Calculated properties

Formula; Case; Functional; Remark; Log10 of the rate of crossing the barrier in s⁻¹ (from the gas at 1 Torr, per free site, 400 °C); Log10 of the rate of crossing the barrier in s⁻¹ (from the gas at 1 Torr, per free site, 600 °C); Log10 of the rate of crossing the barrier in s⁻¹ (from the gas at 1 Torr, per free site, 800 °C); Log10 of the rate of crossing the barrier in s⁻¹ (from the gas at 1 Torr, per free site, 1000 °C)
Si(001)-(2×1):Cl; "reaction GeH4(g) + Cl* → H* + GeH3Cl(g) (exchange with a surface group; the two bonds swap partners) at a surface Si atom, surface cell area 2.36 nm²"; transition-state theory on HSE06-D3(BJ)//r2SCAN+rVV10; not checked against measurements; -8.0; -5.4; -3.7; -2.6